Compound; Symmetry; System; Method; Distance between In and its closest neighboring atom at the core [angstrom]; Löwdin atomic charge of In at the dislocation core [e]; Lowest-energy site to core center distance [angstrom]; Excess Voronoi volume of its most stable site in the clean dislocation core [%]
Mo; Im-3m; In on Mo's site at the 1/2⟨111⟩ screw dislocation, Burgers vector 1/2⟨111⟩, line along ⟨111⟩, one defect per 8.1 Å of line; DFT-PBEsol; 2.71; -0.80; 1.6; 3.3